- Si2CN4 (Aea2), uniaxial strain ∥ [010]: -0.5%: GFN1-xTB (tight binding) orientationally averaged effective hole mass (harmonic average) 2.687 m_0, total energy per atom referenced to zero strain 0.238 meV/atom, longitudinal stress in uniaxial tension (+) or compression (−) -1.066 GPa
- KScS2 (C2): PBEsol (remark: doubtful) orientationally averaged effective hole mass (harmonic average) 2.538 m_0
- KRbCd2Sb2Cl12 (C2), on the lattice of KRbCd2Ir2Cl12: r2SCAN (remark: doubtful) orientationally averaged effective hole mass (harmonic average) 4.229 m_0
- Sr2ScAuO6 (Fm-3m), 6 GPa: mTASK (remark: doubtful) orientationally averaged effective hole mass (harmonic average) 2.151 m_0
- C6H10N4O (P-1), 1 GPa: rVV10 (remark: doubtful: the cell isn't fully relaxed) orientationally averaged effective hole mass (harmonic average) 3.883 m_0
- MnPtS4 (C2/m): BEEF-vdW orientationally averaged effective hole mass (harmonic average) 0.956 m_0, GH 15.59 GPa, Hill Young's modulus EH 39.14 GPa, highest spin magnetic moment among all atomic sites 3.030 Bohr magnetons, Poisson's ratio (Voigt–Reuss–Hill average) 0.255
- C4H20B4Br2N2O6 (P-1), 3 GPa: r2SCAN+D3(BJ)-ATM+SOC (remark: doubtful) orientationally averaged effective hole mass (harmonic average) 3.878 m_0
- InGaS2 (P3m1), on the lattice of InGaSe2: r2SCAN orientationally averaged effective hole mass (harmonic average) 0.749 m_0
- MgSc2O4 (Cmce): AM05 (remark: doubtful) orientationally averaged effective hole mass (harmonic average) 2.101 m_0
- CsTlIn2Cl4 (P2/m): LDA (remark: doubtful) orientationally averaged effective hole mass (harmonic average) 1.171 m_0
- LaLuAl2O6 (P4/mmm): vdW-DF2 (remark: doubtful) orientationally averaged effective hole mass (harmonic average) 0.962 m_0
- Cu2AlGaSSe3 (P1): PBEsol orientationally averaged effective hole mass (harmonic average) 0.282 m_0
- Cs3SO4H (P-43m), [111] axis strained by +2%, remaining dimensions unchanged: PBEsol orientationally averaged effective hole mass (harmonic average) 0.517 m_0, total energy per atom referenced to zero strain 0.645 meV/atom, longitudinal stress in uniaxial tension (+) or compression (−) 0.674 GPa
- Sr2ZnO3 (P-3m1): PBEsol (remark: doubtful) orientationally averaged effective hole mass (harmonic average) 1.141 m_0
- Cu2HgTiS4 (I-42m), uniaxial strain ∥ [100]: +1.5%: PBEsol (remark: doubtful: two programs disagree under PBEsol) orientationally averaged effective hole mass (harmonic average) 0.567 m_0
- NaBrF2 (R-3m), at 15 GPa: r2SCAN (remark: doubtful) orientationally averaged effective hole mass (harmonic average) 0.796 m_0
- Sn2CdO2I2 (C2/m): rVV10 orientationally averaged effective hole mass (harmonic average) 0.966 m_0, GH 14.09 GPa, Hill Young's modulus EH 36.46 GPa, Poisson's ratio (Voigt–Reuss–Hill average) 0.294
- Mg5SnS4Te2 (P3m1): LDA orientationally averaged effective hole mass (harmonic average) 0.456 m_0
- C7H5P (Pc): r2SCAN+D3(BJ) (remark: doubtful) orientationally averaged effective hole mass (harmonic average) 2.637 m_0
- tetragonal perovskite SrHfO3: LDA (remark: doubtful) orientationally averaged effective hole mass (harmonic average) 2.422 m_0
- Sc2GaF9 (P-3m1), uniaxial strain ∥ [0001]: -2.4%: PBEsol (remark: doubtful) orientationally averaged effective hole mass (harmonic average) 3.108 m_0
- Na2Pt3O4 (Immm): TASK orientationally averaged effective hole mass (harmonic average) 0.478 m_0
- Tl2CdZnF6 (Fm-3m): HLE16 (remark: doubtful) orientationally averaged effective hole mass (harmonic average) 2.847 m_0
- La3Y2LuO9 (P3m1), biaxial ε∥ = -1.5%, (10-10) plane: SG4 (remark: doubtful) orientationally averaged effective hole mass (harmonic average) 3.892 m_0
- Sr3Mg3SeTeS4 (C2): BEEF-vdW orientationally averaged effective hole mass (harmonic average) 0.714 m_0
- Bi2Si3O9 (P63/m), +1.5% biaxial strain in the (10-10) plane: PBEsol orientationally averaged effective hole mass (harmonic average) 2.255 m_0, total energy per atom referenced to zero strain 1.916 meV/atom, average in-plane stress (σxx + σyy)/2 (tensile > 0) 1.761 GPa
- TaNb3N4 (Cm): PBEsol (remark: doubtful) orientationally averaged effective hole mass (harmonic average) 0.831 m_0
- Ge2N2O (Cmc21), [010] axis strained by +2%, remaining dimensions unchanged: mBJ (remark: doubtful) orientationally averaged effective hole mass (harmonic average) 3.220 m_0
- COS (R3m), biaxial ε∥ = +1%, (10-10) plane: rVV10 (remark: doubtful) orientationally averaged effective hole mass (harmonic average) 3.401 m_0
- Na2ZnSiTe4 (I-4), at 2 GPa: rev-vdW-DF2+U orientationally averaged effective hole mass (harmonic average) 0.378 m_0
- Tl2NiCl5 (I4mm): mBJ orientationally averaged effective hole mass (harmonic average) 1.299 m_0, highest spin magnetic moment among all atomic sites 1.096 Bohr magnetons
- tetragonal SrSnO3 (I4/mcm), -1.5% biaxial strain in the (001) plane: HSE06 (remark: doubtful) orientationally averaged effective hole mass (harmonic average) 2.075 m_0